Simulation summary

Crystal, Symmetry, Case, Functional, Remark, "Activation energy for migration under hydrostatic strain, volume change -1.5% [eV]", "Activation energy for migration under hydrostatic strain, volume change +1.5% [eV]", E_m at -2% biaxial (001) in-plane strain [eV], E_m at +2% biaxial (001) in-plane strain [eV], "Migration energy at -1% strain under uniaxial stress along [100], most favorable orientation [eV]", "Migration energy at +1% strain under uniaxial stress along [100], most favorable orientation [eV]"
α-Ti, P63/mmc, "B migration by the interstitial mechanism, path: the lowest for long-range travel within one plane", GGA-PBEsol, this method missed its lab check, 0.997, 1.040, 0.978, 0.944, 0.979, 0.946